Simulation summary

## Lu2B2O4SeS (Cm, no. 8)
SevenNet-0 (machine-learned potential) results
lowest ω_opt(Γ) (< 0 if imaginary): 62.90 cm^-1

## Pb4Ir2Pt2C3N (Fmmm, no. 69)
HSE06 hybrid DFT results
lowest ω_opt(Γ) (< 0 if imaginary): -37.74 cm^-1

## NbWMo2Se8 (Pmm2, no. 25)
r²SCAN+D3(BJ) results
lowest ω_opt(Γ) (< 0 if imaginary): 24.34 cm^-1

## Ca3S2Te (P-3m1, no. 164)
PET-OMat-S (machine-learned potential) results
lowest ω_opt(Γ) (< 0 if imaginary): 90.05 cm^-1
direction-averaged lattice contribution to the thermal conductivity at 300 K: 4.439 W/(m K)
κ_ph(300 K) perpendicular to the c axis: 4.873 W/(m K)
c-axis lattice thermal conductivity at 300 K: 3.571 W/(m K)
isotopically pure lattice thermal conductivity κ_pure at 300 K, averaged over x, y and z: 4.557 W/(m K)

## HfCu (P4/nmm, no. 129)
HSE06 hybrid DFT results
lowest ω_opt(Γ) (< 0 if imaginary): 123.6 cm^-1

## LuCo2B2 (Fddd, no. 70)
SevenNet-l3i5 (machine-learned potential) results
lowest ω_opt(Γ) (< 0 if imaginary): 81.70 cm^-1

## InAl3N3Sb (Pm, no. 6), in the unit cell of InAl3N3As
DFT (PBEsol) results
lowest ω_opt(Γ) (< 0 if imaginary): 45.44 cm^-1

## L21 CrFe2Ga
AM05 results
lowest ω_opt(Γ) (< 0 if imaginary): 211.1 cm^-1

## AgAuSn8 (C222, no. 21), biaxial ε_∥ = -1%, (100) plane
PET-OMat-S (machine-learned potential) results
lowest ω_opt(Γ) (< 0 if imaginary): 17.13 cm^-1

## GaPOTeSe2 (P1)
r2SCAN meta-GGA results
lowest ω_opt(Γ) (< 0 if imaginary): 43.87 cm^-1
relative permittivity ε_r (electronic contribution, averaged over directions): 6.038
long-wavelength refractive index n_∞ averaged over polarisation directions: 2.457

## tetragonal MoB, +1.6% biaxial strain in (100), no Poisson relaxation
HSE06 hybrid DFT results
lowest ω_opt(Γ) (< 0 if imaginary): 156.8 cm^-1

## HfTaF6 (Fm-3m, no. 225), in the unit cell of HfVF6
HSE06 hybrid DFT results
remark: doubtful: a missing or small moment may come from starting with too little spin, or none
lowest ω_opt(Γ) (< 0 if imaginary): -1083 cm^-1